[WC] SnGeSi4 (Imm2) (remark: doubtful: it includes the strain energy of another functional's geometry): energy of formation = 0.06 eV per atom
[PBE+rVV10L] IrSn2 (Fm-3m): density of states within about 0.2 eV of the Fermi level = 0.459 states/eV per atom, mean Fermi velocity = 7.306 10⁵ m/s
[LAK] rutile germania (P4_2/mnm): calculated band gap = 2.64 eV [observed: optical gap 5.35 eV (rutile, direct-allowed transition)]
[HSE06@PBE] GeSi5 (I-4m2), (100) surface, 3.9 Å film, hydrogen-capped: calculated smallest direct gap = 2.882 eV
[LAK] Ge3Si (P3m1) (remark: doubtful: it includes the strain energy of another functional's geometry): energy of formation = 0.06 eV per atom
[PBEsol] hexagonal ordered Hf0.25Zr0.75(11-20) surface (P-6m2), 7.9 Å thick: density of states within about 0.2 eV of the Fermi level = 1.028 states/eV per atom
[PBE+D3(BJ)] trigonal SnHf2Te6 (P-3m1), In_Sn defect, 1/4 substitution: substitution energy = -0.03 eV
[PBEsol] rhombohedral LuRbOS (R3m), neutral Rb_i defect, supercell size: 28 atoms, reference: pure elements (remark: doubtful: it includes the strain energy of another functional's geometry): defect formation energy = 3.85 eV
[PBE] Pt3Pd2Ni3Si4 (Pm), Ge substituting for Si (next to 2 Ni, 1 Pd and 4 Pt), 1 in 8: substitution energy = 0.77 eV
[PBEsol] monoclinic MnMg3O4 (C2/m), neutral V_O defect (next to 5 Mg and 1 Mn), 32-atom host supercell: mean outward shift of the defect site's first shell of neighbours = 0.003 Å, largest shift of a host atom = 0.111 Å
[MACE-MPA-0 (machine-learned potential)] orthorhombic MnCrNb2P2 (Pmn2_1): shear modulus (Hill average) = 98.45 GPa, Young's modulus (Hill average) = 258.0 GPa, Poisson's ratio (Hill average) = 0.310, longitudinal speed of sound in a polycrystal = 6.957 km/s, transverse speed of sound in a polycrystal = 3.648 km/s, elastic Debye temperature = 513.1 K
[r²SCAN] orthorhombic Sn2InAg5 (Pmm2): density of states within about 0.4 eV of the Fermi level = 0.279 states/eV per atom
[r²SCAN] Be (P63/mmc), neutral B interstitial, 72-atom cell, from the pure elements (remark: doubtful): defect formation energy = 3.78 eV
[BLYP] SrCa3 (Pm-3m) (remark: doubtful: it includes the strain energy of another functional's geometry): energy of mixing from Sr and Ca in the Fm-3m structure = 12.55 meV/atom
[PBE] Na2Cu2TeO6 (C2/m), neutral Te-on-Cu antisite, 33-atom cell (remark: doubtful: the moment doesn't fit the electron count, so bands are partly filled on this k-mesh): net spin moment of the cell = 0.603 μB, largest spin moment on one atom = 0.503 μB
[PBEsol+D3] wurtzite indium(III) arsenide (P6_3mc): energy of formation = -0.21 eV per atom [observed: InAs (F-43m): formation enthalpy -58.6 kJ/mol (298 K)]